α-cristobalite SiO2(101) with 4.9 single silanols per nm², band of the Si-O stretch of OH bonded to Si (mixed with the motion of the slab's own bonds; 3 modes per cell) at the reacting site before the step O-HfBr3* + H2O → O-HfBr2(OH)* + HBr (earlier: HfBr4 binds at O-H and loses Br as HBr), 1.6 nm² cell by PBEsol (remark: not checked against measurements; rough, from few k-points) -> infrared intensity per cell, sum of the two in-plane polarizations 260 km/mol